DFT results

Q: What does PBEsol give for a neutral Ge monovacancy (V_Ge) (next to 3 Si and 1 Sn) in SnGe3Si [Cm, #8] (vs. pure elements, 30 atoms/cell) (remark: doubtful: it relaxed to a cell whose proportions differ from the given one's by over 8%)?
A: The formation energy is 1.27 eV.